Calculated properties

clean TiN (100) facet, reaction InMe3 → C3H8In* + H* (by C-H scission, on the surface's metal atoms; InMe3 = trimethylindium), 1.16 nm² surface unit cell, gas-phase pressure of 10 Pa
functional: transition-state theory on rev-vdW-DF2//r2SCAN+rVV10
remark: this method missed its lab check on sticking probabilities; assumes that the H is carried off; with estimated vibrations
log10 of the net turnover frequency in s⁻¹ at 150 °C, neglecting competing reactions: -9.0
log10 of the net turnover frequency in s⁻¹ at 250 °C, neglecting competing reactions: -7.6
log10 of the net turnover frequency in s⁻¹ at 350 °C, neglecting competing reactions: -6.6
log10 of the net turnover frequency in s⁻¹ at 450 °C, neglecting competing reactions: -5.9

bare W(110), reaction Mo(C6H6)2 → C12H11Mo* + H* (by C-H scission) at a full inhibitor layer of bis(dimethylamino)dimethylsilane (bound by SiMe2(NMe2)2 → SiC4H12N* + C2H6N*; 1.3 per nm²), 1.48 nm² cell, gas at 10 Pa
functional: transition-state theory on rev-vdW-DF2//r2SCAN+rVV10
remark: not checked against measurements; a structure isn't fully relaxed; assumes that the H is carried off; the inhibitors move aside, over an unknown barrier; with estimated vibrations
log10 of the net turnover frequency in s⁻¹ at 150 °C, neglecting competing reactions: -5.2
log10 of the net turnover frequency in s⁻¹ at 250 °C, neglecting competing reactions: -4.3
log10 of the net turnover frequency in s⁻¹ at 350 °C, neglecting competing reactions: -3.7

β-Si3N4(0001) with a mixed termination of Si-H at 6.0 nm⁻² and NH at 6.0 nm⁻², reaction Si-H* + HfCl4 → Si-Cl* + HfHCl3, 1.50 nm² surface unit cell, gas-phase pressure of 10 Pa
functional: transition-state theory on ωB97M-V//r2SCAN+rVV10
remark: r2SCAN+rVV10 missed its lab check on sticking probabilities
log10 of the net turnover frequency in s⁻¹ at 150 °C, neglecting competing reactions: -12.6
log10 of the net turnover frequency in s⁻¹ at 250 °C, neglecting competing reactions: -10.4
log10 of the net turnover frequency in s⁻¹ at 350 °C, neglecting competing reactions: -8.9
log10 of the net turnover frequency in s⁻¹ at 450 °C, neglecting competing reactions: -7.8

amorphous SiO2 with 4.1 OH per 100 Å² of surface, reaction O-[C6H12BO2]* + MoO2Cl2 → O-MoOCl2(O[C6H12BO2])* at a full inhibitor layer of pinacolborane (bound by HBpin + H* → BC6H12O2* + H2; 2.8 per nm²), less one molecule per cell,, 1.45 nm² surface unit cell, gas-phase pressure of 10 Pa
functional: transition-state theory on HSE06-D3(BJ)//r2SCAN+rVV10
remark: not checked against measurements; one patch of a glass that a learned potential made; the product can fall back, so it assumes a further step that takes 1 s; the slab has a lower form; with estimated vibrations
log10 of the net turnover frequency in s⁻¹ at 250 °C, neglecting competing reactions: -11.9
log10 of the net turnover frequency in s⁻¹ at 400 °C, neglecting competing reactions: -12.3
log10 of the net turnover frequency in s⁻¹ at 550 °C, neglecting competing reactions: -12.6

bare Ru(0001) surface, reaction [C6H5N]H* + SiH(NMe2)3 → [C6H5N]SiH(NMe2)2* + HNMe2 (SiH(NMe2)3 = tris(dimethylamino)silane) at a full inhibitor layer of aniline (bound by aniline → C6H6N* + ½ H2; 1.9 per nm²), 1.57 nm² surface unit cell, gas-phase pressure of 10 Pa
functional: transition-state theory on optB88-vdW//r2SCAN+rVV10
remark: not checked against measurements; other bonds change too; with estimated vibrations
log10 of the net turnover frequency in s⁻¹ at 150 °C, neglecting competing reactions: -7.0
log10 of the net turnover frequency in s⁻¹ at 250 °C, neglecting competing reactions: -6.4
log10 of the net turnover frequency in s⁻¹ at 350 °C, neglecting competing reactions: -6.0

amorphous HfO2 with 6.7 OH per 100 Å² of surface, reaction [C4H9S]* + HfCp(NMe2)3 → NMe2* + [C4H9S]Hf(C5H5)(NMe2)2 (HfCp(NMe2)3 = (cyclopentadienyl)tris(dimethylamido)hafnium) at a full inhibitor layer of butanethiol (bound by BuSH + OH* → C4H9S* + H2O; 3.3 per nm²), 1.19 nm² surface unit cell, gas-phase pressure of 10 Pa
functional: transition-state theory on HSE06-D3(BJ)//r2SCAN+rVV10
remark: not checked against measurements; from a constrained structure, not a true saddle; one patch of a glass that a learned potential made; with estimated vibrations
log10 of the net turnover frequency in s⁻¹ at 150 °C, neglecting competing reactions: -11.3
log10 of the net turnover frequency in s⁻¹ at 250 °C, neglecting competing reactions: -9.8
log10 of the net turnover frequency in s⁻¹ at 350 °C, neglecting competing reactions: -8.8

H-terminated Si(100)-(2×1), one H per surface dimer atom, reaction Si-H* + SiHCl3 → Si-SiHCl2* + HCl, 1.18 nm² surface unit cell, gas-phase pressure of 10 Pa
functional: transition-state theory on ωB97M-V//r2SCAN+rVV10
remark: r2SCAN+rVV10 missed its lab check on sticking probabilities; with estimated vibrations
log10 of the net turnover frequency in s⁻¹ at 150 °C, neglecting competing reactions: -20.4
log10 of the net turnover frequency in s⁻¹ at 250 °C, neglecting competing reactions: -16.4
log10 of the net turnover frequency in s⁻¹ at 350 °C, neglecting competing reactions: -13.7
log10 of the net turnover frequency in s⁻¹ at 450 °C, neglecting competing reactions: -11.7

bare Mo(110), reaction MoCl5 → MoCl4* + Cl* at a full inhibitor layer of diethyl sulfide (bound by Et2S → C2H5S* + C2H5*; 2.6 per nm²), less one molecule per cell,, 1.54 nm² cell, gas at 10 Pa
functional: transition-state theory on optB88-vdW//r2SCAN+rVV10
remark: not checked against measurements; an unconfirmed saddle; its electronic state is in doubt; the inhibitors move aside, over an unknown barrier; the product can fall back, so it assumes a further step that takes 1 s; the reference layer relaxed to a lower form; with estimated vibrations
log10 of the net turnover frequency in s⁻¹ at 250 °C, neglecting competing reactions: -0.7
log10 of the net turnover frequency in s⁻¹ at 400 °C, neglecting competing reactions: -0.5
log10 of the net turnover frequency in s⁻¹ at 550 °C, neglecting competing reactions: -0.4

bare Co(0001) surface, reaction Ru(tmm)(CO)3 → Ru(tmm)(CO)2* + CO* (Ru(tmm)(CO)3 = tricarbonyl(trimethylenemethane)ruthenium) at a full inhibitor layer of aniline (bound by aniline → C6H6N* + ½ H2; 2.0 per nm²), less one molecule per cell,, 1.47 nm² surface unit cell, gas-phase pressure of 10 Pa
functional: transition-state theory on rev-vdW-DF2//r2SCAN+rVV10
remark: not checked against measurements; from a constrained structure, not a true saddle; with estimated vibrations
log10 of the net turnover frequency in s⁻¹ at 150 °C, neglecting competing reactions: 4.2
log10 of the net turnover frequency in s⁻¹ at 250 °C, neglecting competing reactions: 4.2
log10 of the net turnover frequency in s⁻¹ at 350 °C, neglecting competing reactions: 4.1

bare WC(0001), ending in W, reaction Hf(NMe2)4 → Hf(NMe2)3* + NMe2* (Hf(NMe2)4 = tetrakis(dimethylamido)hafnium), 0.88 nm² surface unit cell, gas-phase pressure of 10 Pa
functional: transition-state theory on r2SCAN+rVV10
remark: this method missed its lab check on sticking probabilities; crowded by its periodic images; the product can fall back, so it assumes a further step that takes 1 s; with estimated vibrations
log10 of the net turnover frequency in s⁻¹ at 150 °C, neglecting competing reactions: -6.8
log10 of the net turnover frequency in s⁻¹ at 250 °C, neglecting competing reactions: -5.6
log10 of the net turnover frequency in s⁻¹ at 350 °C, neglecting competing reactions: -4.8
log10 of the net turnover frequency in s⁻¹ at 450 °C, neglecting competing reactions: -4.2

amorphous Al2O3 with 7.2 OH per nm², reaction Mo(CO)6 → Mo(CO)5* + CO at a full inhibitor layer of pyridine (bound by pyridine → pyridine*; 0.9 per nm²), 1.11 nm² cell, gas at 10 Pa
functional: transition-state theory on rev-vdW-DF2//r2SCAN+rVV10
remark: not checked against measurements; one patch of a glass that a learned potential made; the slab has a lower form; with estimated vibrations
log10 of the net turnover frequency in s⁻¹ at 150 °C, neglecting competing reactions: -5.6
log10 of the net turnover frequency in s⁻¹ at 250 °C, neglecting competing reactions: -4.6
log10 of the net turnover frequency in s⁻¹ at 350 °C, neglecting competing reactions: -3.9

bare Cu(111) surface, reaction [C2H3O2]* + HfI4 → I* + [C2H3O2]HfI3* at a full inhibitor layer of acetic acid (bound by AcOH → C2H3O2* + ½ H2; 6.7 per nm²), less one molecule per cell,, 1.48 nm² surface unit cell, gas-phase pressure of 10 Pa
functional: transition-state theory on optB88-vdW//r2SCAN+rVV10
remark: not checked against measurements; from a constrained structure, not a true saddle; the top may be a constrained point on the way into the layer; with estimated vibrations
log10 of the net turnover frequency in s⁻¹ at 150 °C, neglecting competing reactions: -1.7
log10 of the net turnover frequency in s⁻¹ at 250 °C, neglecting competing reactions: -1.3
log10 of the net turnover frequency in s⁻¹ at 350 °C, neglecting competing reactions: -1.1

Mo(CO)5* on a-TiO2 (4.1 OH/nm², formed via Mo(CO)6 → Mo(CO)5* + CO), reaction Mo(CO)5* + H2 → Mo(CO)5(H2) (which leaves the surface), 1.46 nm² surface unit cell, gas-phase pressure of 10 Pa
functional: transition-state theory on optB88-vdW//r2SCAN+rVV10
remark: not checked against measurements; one patch of a glass that a learned potential made
log10 of the net turnover frequency in s⁻¹ at 150 °C, neglecting competing reactions: -4.4
log10 of the net turnover frequency in s⁻¹ at 250 °C, neglecting competing reactions: -2.8
log10 of the net turnover frequency in s⁻¹ at 350 °C, neglecting competing reactions: -1.7
log10 of the net turnover frequency in s⁻¹ at 450 °C, neglecting competing reactions: -0.9

a-Si2N2O with NH2, OH and NH surface densities of 1.7, 3.4 and 3.4 nm⁻², reaction SiCl4 → SiCl3* + Cl*, 1.18 nm² surface unit cell, gas-phase pressure of 10 Pa
functional: transition-state theory on rev-vdW-DF2//r2SCAN+rVV10
remark: this method missed its lab check on sticking probabilities; its edge-sharing tetrahedra may be unusually reactive; one patch of a glass that a learned potential made; the product can fall back, so it assumes a further step that takes 1 s; the slab has a lower form; with estimated vibrations
log10 of the net turnover frequency in s⁻¹ at 150 °C, neglecting competing reactions: -3.5
log10 of the net turnover frequency in s⁻¹ at 250 °C, neglecting competing reactions: -3.1
log10 of the net turnover frequency in s⁻¹ at 350 °C, neglecting competing reactions: -4.4
log10 of the net turnover frequency in s⁻¹ at 450 °C, neglecting competing reactions: -5.7